First-principles data

| Crystal | Symmetry | System | Functional | Result |
|---|---|---|---|---|
| Hf3C2Bi2 | R-3m | - | r²SCAN+D4 | formation energy -0.80 eV per atom |
| BaPdGa<sub>6</sub> | P4/mmm | (211) surface plane | r²SCAN+rVV10 | work function 3.64 eV |